Simulation summary

Cs3CuPb2Ge2 (Pmmn)
functional: r2SCAN+rVV10
incompressibility: 17 GPa

CaCo2N2 (Immm)
functional: DFT-r2SCAN
incompressibility: 143 GPa

rutile niobium dioxide
functional: DFT-PBE
incompressibility: 234 GPa
experiment: NbO2 (tetragonal, I41/a): bulk modulus 234.55 GPa (298 K, isothermal, Hill average from single-crystal constants, ultrasonic pulse)

HfFe2Si2 (Pbcm)
functional: DFT-PBE
incompressibility: 189 GPa